With DFT (r2SCAN), we obtain for tetragonal LaMgAu2Zn (I-4m2) a number of electrons in occupied 5d states per La atom of 2.3, a DOS-weighted average of E − EF over occupied La 5d states of -2.48 eV, a number of electrons in occupied 4f states per La atom of 0.2, a DOS-weighted average of E − EF over occupied La 4f states of -2.11 eV, a number of electrons in occupied 5d states per Au atom of 9.7 and a DOS-weighted average of E − EF over occupied Au 5d states of -5.06 eV.
With DFT (r2SCAN), we obtain for cubic La2AgIn (Fm-3m) a number of electrons in occupied 5d states per La atom of 2.1, a DOS-weighted average of E − EF over occupied La 5d states of -1.70 eV, a number of electrons in occupied 4f states per La atom of 0.1, a DOS-weighted average of E − EF over occupied La 4f states of -1.09 eV, a number of electrons in occupied 4d states per Ag atom of 9.8 and a DOS-weighted average of E − EF over occupied Ag 4d states of -4.78 eV.
Calculations on KPuO2(NO3)3 (C2/c) with r2SCAN+U yield a number of electrons in occupied 3p states per K atom of 6.0, an occupied K 3p band center relative to the valence band maximum of -10.69 eV, a number of electrons in occupied 6d states per Pu atom of 1.5, an occupied Pu 6d band center relative to the valence band maximum of -3.89 eV, a number of electrons in occupied 5f states per Pu atom of 4.9 and an occupied Pu 5f band center relative to the valence band maximum of -1.53 eV.
Calculations on monoclinic Zr3Au2Ga4 (C2/m) with DFT (r2SCAN) yield a number of electrons in occupied 4d states per Zr atom of 3.1, a DOS-weighted average of E − EF over occupied Zr 4d states of -2.17 eV, a number of electrons in occupied 5d states per Au atom of 9.5, a DOS-weighted average of E − EF over occupied Au 5d states of -5.51 eV, a number of electrons in occupied 4s states per Ga atom of 1.1 and a DOS-weighted average of E − EF over occupied Ga 4s states of -7.31 eV.
Calculations on tetragonal Li2LaAlO4 (I-42m) with DFT (r2SCAN) yield a number of electrons in occupied 2p states per O atom of 5.1 and an occupied O 2p band center relative to the valence band maximum of -1.52 eV.
With DFT (r2SCAN), we obtain for triclinic ReSi2O3(PO4)3 (P-1) a number of electrons in occupied 5d states per Re atom of 3.8, an occupied Re 5d band center relative to the valence band maximum of -4.89 eV, a number of electrons in occupied 3p states per Si atom of 0.9, an occupied Si 3p band center relative to the valence band maximum of -6.74 eV, a number of electrons in occupied 3p states per P atom of 1.1 and an occupied P 3p band center relative to the valence band maximum of -5.85 eV.
With DFT (r2SCAN), we obtain for 6H-perovskite Ba3LaIr2O9 a number of electrons in occupied 5d states per Ir atom of 6.5, a DOS-weighted average of E − EF over occupied Ir 5d states of -4.18 eV, a number of electrons in occupied 2p states per O atom of 4.9 and a DOS-weighted average of E − EF over occupied O 2p states of -3.44 eV.
Calculations on rhombohedral Sc2GeAs (R-3m) with DFT (r2SCAN) yield a number of electrons in occupied 4s states per As atom of 1.6, a DOS-weighted average of E − EF over occupied As 4s states of -10.66 eV, a number of electrons in occupied 4p states per As atom of 4.0 and a DOS-weighted average of E − EF over occupied As 4p states of -2.55 eV.
Calculations on orthorhombic La4BiNSe2 (Cmcm) with r2SCAN+rVV10 yield a number of electrons in occupied 6p states per Bi atom of 3.8, a DOS-weighted average of E − EF over occupied Bi 6p states of -2.14 eV, a number of electrons in occupied 2p states per N atom of 3.8, a DOS-weighted average of E − EF over occupied N 2p states of -2.96 eV, a number of electrons in occupied 4p states per Se atom of 4.5 and a DOS-weighted average of E − EF over occupied Se 4p states of -4.36 eV.
Calculations on orthorhombic Mg3CrN3 (Cmcm) with DFT (r2SCAN) yield a number of electrons in occupied 3d states per Cr atom of 4.6, an occupied Cr 3d band center relative to the valence band maximum of -3.04 eV, a number of electrons in occupied 2p states per N atom of 4.6 and an occupied N 2p band center relative to the valence band maximum of -3.86 eV.
Calculations on rhombohedral Pd3Zn4 (R-3m) with DFT (r2SCAN) yield a number of electrons in occupied 4d states per Pd atom of 9.6, a DOS-weighted average of E − EF over occupied Pd 4d states of -3.27 eV, a number of electrons in occupied 3d states per Zn atom of 10 and a DOS-weighted average of E − EF over occupied Zn 3d states of -7.31 eV.
With DFT (r2SCAN), we obtain for monoclinic Y6PN2S3 (C2/m) a number of electrons in occupied 4d states per Y atom of 1.8, a DOS-weighted average of E − EF over occupied Y 4d states of -3.55 eV, a number of electrons in occupied 3p states per P atom of 3.9, a DOS-weighted average of E − EF over occupied P 3p states of -3.36 eV, a number of electrons in occupied 2p states per N atom of 4.2 and a DOS-weighted average of E − EF over occupied N 2p states of -3.77 eV.
Calculations on Pd6Ag2S (Fm-3m) with DFT (r2SCAN) yield a number of electrons in occupied 4d states per Pd atom of 9.3, a DOS-weighted average of E − EF over occupied Pd 4d states of -2.78 eV, a number of electrons in occupied 4d states per Ag atom of 9.9, a DOS-weighted average of E − EF over occupied Ag 4d states of -3.95 eV, a number of electrons in occupied 3p states per S atom of 4.1 and a DOS-weighted average of E − EF over occupied S 3p states of -7.10 eV.
With DFT (r2SCAN), we obtain for NbV2Ga (P4/mmm) a number of electrons in occupied 4d states per Nb atom of 4.4, a DOS-weighted average of E − EF over occupied Nb 4d states of -2.30 eV, a number of electrons in occupied 3d states per V atom of 3.9, a DOS-weighted average of E − EF over occupied V 3d states of -1.84 eV, a number of electrons in occupied 4s states per Ga atom of 1.2 and a DOS-weighted average of E − EF over occupied Ga 4s states of -7.03 eV.
Calculations on monoclinic C12H18BaN8O10 (C2) with r2SCAN+rVV10 yield a number of electrons in occupied 2p states per N atom of 3.2, an occupied N 2p band center relative to the valence band maximum of -6.35 eV, a number of electrons in occupied 1s states per H atom of 0.6 and an occupied H 1s band center relative to the valence band maximum of -6.78 eV.
With r2SCAN+rVV10, we obtain for trigonal GdHBrCl (P-3m1) a number of electrons in occupied 5d states per Gd atom of 1.9, a number of electrons in occupied 4f states per Gd atom of 7.1, an occupied Gd 4f band center relative to the valence band maximum of -3.56 eV, a number of electrons in occupied 1s states per H atom of 1.2, an occupied H 1s band center relative to the valence band maximum of -1.97 eV and a number of electrons in occupied 4p states per Br atom of 5.3.
With DFT (r2SCAN), we obtain for α-Zn3P2 (P42/nmc) a number of electrons in occupied 3d states per Zn atom of 10, an occupied Zn 3d band center relative to the valence band maximum of -7.44 eV, a number of electrons in occupied 3p states per P atom of 4.7 and an occupied P 3p band center relative to the valence band maximum of -3.20 eV.
With DFT (r2SCAN), we obtain for tetragonal FeNi5Sb (P4/mmm) a number of electrons in occupied 3d states per Fe atom of 6.6, a DOS-weighted average of E − EF over occupied Fe 3d states of -3.76 eV, a number of electrons in occupied 3d states per Ni atom of 8.9, a DOS-weighted average of E − EF over occupied Ni 3d states of -2.20 eV, a number of electrons in occupied 5s states per Sb atom of 1.7 and a DOS-weighted average of E − EF over occupied Sb 5s states of -10.36 eV.
With r2SCAN+U, we obtain for Han blue (BaCuSi4O10) a number of electrons in occupied 5p states per Ba atom of 5.9, an occupied Ba 5p band center relative to the valence band maximum of -10.48 eV, a number of electrons in occupied 3d states per Cu atom of 9.2, an occupied Cu 3d band center relative to the valence band maximum of -3.08 eV, a number of electrons in occupied 3p states per Si atom of 0.9 and an occupied Si 3p band center relative to the valence band maximum of -5.38 eV.
With DFT (r2SCAN), we obtain for tetragonal ScHfNi2Sb2 (I-42d) a number of electrons in occupied 3d states per Sc atom of 2.0, a DOS-weighted average of E − EF over occupied Sc 3d states of -3.11 eV, a number of electrons in occupied 5d states per Hf atom of 3.2, a DOS-weighted average of E − EF over occupied Hf 5d states of -3.63 eV, a number of electrons in occupied 3d states per Ni atom of 8.9 and a DOS-weighted average of E − EF over occupied Ni 3d states of -3.14 eV.
With DFT (r2SCAN), we obtain for Pd8TeSe2 (C2/m) a number of electrons in occupied 4p states per Se atom of 4.2 and a DOS-weighted average of E − EF over occupied Se 4p states of -5.54 eV.
With r2SCAN+rVV10, we obtain for SiPI (Pca21) a number of electrons in occupied 3p states per Si atom of 2.4, a number of electrons in occupied 3p states per P atom of 3.7, a number of electrons in occupied 5p states per I atom of 5.1 and an occupied I 5p band center relative to the valence band maximum of -1.74 eV.
Calculations on tetragonal Ni3GaAl2 (P4/mmm) with DFT (r2SCAN) yield a number of electrons in occupied 3d states per Ni atom of 9.0, a DOS-weighted average of E − EF over occupied Ni 3d states of -2.34 eV, a number of electrons in occupied 4s states per Ga atom of 1.1, a DOS-weighted average of E − EF over occupied Ga 4s states of -7.91 eV, a number of electrons in occupied 4p states per Ga atom of 2.4 and a DOS-weighted average of E − EF over occupied Ga 4p states of -4.76 eV.
With DFT (r2SCAN), we obtain for tetragonal LaY5Cu4 (P4/mmm) a number of electrons in occupied 3d states per Cu atom of 9.7 and a DOS-weighted average of E − EF over occupied Cu 3d states of -3.16 eV.
Calculations on monoclinic LaAuO3 (P21/m) with DFT (r2SCAN) yield a number of electrons in occupied 5d states per La atom of 1.1, an occupied La 5d band center relative to the valence band maximum of -2.90 eV, a number of electrons in occupied 4f states per La atom of 0.2, an occupied La 4f band center relative to the valence band maximum of -1.86 eV, a number of electrons in occupied 5d states per Au atom of 8.8 and an occupied Au 5d band center relative to the valence band maximum of -4.02 eV.
Calculations on monoclinic Sr4RhAg2 (C2/m) with DFT (r2SCAN) yield a number of electrons in occupied 4d states per Rh atom of 9.2, a DOS-weighted average of E − EF over occupied Rh 4d states of -1.50 eV, a number of electrons in occupied 4d states per Ag atom of 9.9 and a DOS-weighted average of E − EF over occupied Ag 4d states of -4.91 eV.
Calculations on hexagonal BaPt4Al6 (P-6m2) with DFT (r2SCAN) yield a number of electrons in occupied 5p states per Ba atom of 5.9, a DOS-weighted average of E − EF over occupied Ba 5p states of -12.95 eV, a number of electrons in occupied 5d states per Pt atom of 9.1, a DOS-weighted average of E − EF over occupied Pt 5d states of -3.95 eV, a number of electrons in occupied 3p states per Al atom of 2.2 and a DOS-weighted average of E − EF over occupied Al 3p states of -3.89 eV.
With DFT (r2SCAN), we obtain for UGeSe (I4/mmm) a number of electrons in occupied 6d states per U atom of 2.5, a number of electrons in occupied 5f states per U atom of 2.9, a DOS-weighted average of E − EF over occupied U 5f states of -0.58 eV, a number of electrons in occupied 4s states per Ge atom of 1.3, a DOS-weighted average of E − EF over occupied Ge 4s states of -7.92 eV and a number of electrons in occupied 4p states per Ge atom of 2.5.
With DFT (r2SCAN), we obtain for tetragonal Hf2NbGa2 (P4/mbm) a number of electrons in occupied 4p states per Ga atom of 2.4 and a DOS-weighted average of E − EF over occupied Ga 4p states of -2.41 eV.
Calculations on tetragonal Sr2MgGa4Sn3 (P-4m2) with DFT (r2SCAN) yield a number of electrons in occupied 5p states per Sn atom of 2.9 and a DOS-weighted average of E − EF over occupied Sn 5p states of -3.55 eV.
With DFT (r2SCAN), we obtain for hexagonal Ba4Zn3Si5 (P-6m2) a number of electrons in occupied 5p states per Ba atom of 6.0, a DOS-weighted average of E − EF over occupied Ba 5p states of -13.63 eV, a number of electrons in occupied 3d states per Zn atom of 10, a DOS-weighted average of E − EF over occupied Zn 3d states of -7.31 eV, a number of electrons in occupied 3p states per Si atom of 3.8 and a DOS-weighted average of E − EF over occupied Si 3p states of -2.16 eV.
With DFT (r2SCAN), we obtain for Ag3TiF9 (Cc) a number of electrons in occupied 4d states per Ag atom of 9.5, an occupied Ag 4d band center relative to the valence band maximum of -2.08 eV, a number of electrons in occupied 3d states per Ti atom of 1.7, an occupied Ti 3d band center relative to the valence band maximum of -5.15 eV, a number of electrons in occupied 2p states per F atom of 5.6 and an occupied F 2p band center relative to the valence band maximum of -3.92 eV.